Computed values

[ωB97M-V//r²SCAN+rVV10] α-AlF3(01-12) with one added AlF3 unit, reaction Al(Me2amd)2* + F* → AlF(Me2amd)2(g) (Me2amd = N,N'-dimethylacetamidinate) at the added Al atom (originally bonded to 5 F), 1.92 nm² cell (remark: not checked against measurements; a state may be metastable): desorption energy of the etch product = 3.82 eV
[r²SCAN+rVV10] fluorine-passivated α-Al2O3(0001) with 15.3 fluorine atoms per nm², reaction Al(CH3)3* → Al vacancy + Al(CH3)3(g) at a top Al atom (originally bonded to 3 O and 3 F), 1.37 nm² cell (remark: not checked against measurements): desorption energy of the etch product = 0.72 eV
[rev-vdW-DF2//r²SCAN+rVV10] amorphous HfO2 with 6.7 F per nm², reaction Hf(py)2* + 4 F* → Hf vacancy + HfF4(py)2(g) (py = pyridine) at a top Hf atom (originally bonded to 5 F and 1 O), 1.19 nm² cell (remark: not checked against measurements; a state may be metastable; one patch of a glass that a learned potential made; the surface is metastable, as it has a lower form): desorption energy of the etch product = 3.57 eV